Calculated properties

barium tetragermanate (BaGe4O9) [P321], Al_Ge center, site 1a at 0 0 0 by HSE → acceptor level (0/1-) above E_v 1.10 eV, acceptor level (0/1-) below E_c 4.10 eV
Ba5Si2N6 [P212121], C on N's site, site 4a at 0.06 0.82 0.39 by r2SCAN with HSE06 band edges → triple donor level (3+/2+) above E_v 0.35 eV, triple donor level (3+/2+) below E_c 2.13 eV, acceptor level (0/1-) above E_v 1.54 eV, acceptor level (0/1-) below E_c 0.93 eV